Computed values

| compound | system | theory | remark | harmonic frequency ω [cm⁻¹] |
|---|---|---|---|---|
| α-cristobalite SiO2(101) with 4.9 single silanols per nm² | band of the Si-O stretch of OH bonded to Hf and Si (one mode per cell) at the reacting site before the step O-HfBr3* + H2O → O-HfBr2(OH)* + HBr (earlier: HfBr4 binds at O-H and loses Br as HBr), 1.6 nm² cell | rev-vdW-DF2 | such values missed their lab check in r2SCAN+rVV10; less sure, as it couples to atoms that were held | 795 |